DFT results

GeBi₂Te₄, two-dimensional crystal, +1% in-plane biaxial strain
functional: r²SCAN
ionization energy: 5.37 eV